Calculated properties

Mg<sub>3</sub>O<sub>3</sub>SZn (Amm2); BLYP+D3 (remark: doubtful: the cell and its end members may not have kept one structure); energy of mixing from Mg3ZnO4 and Mg3ZnS4 in the Cmmm structure: 218.6 meV/atom
Mg<sub>3</sub>OS<sub>3</sub>Zn (Amm2); LDA (VWN) (remark: doubtful: it includes the strain energy of another functional's geometry); energy of mixing from Mg3ZnO4 and Mg3ZnS4 in the Cmmm structure: 48.22 meV/atom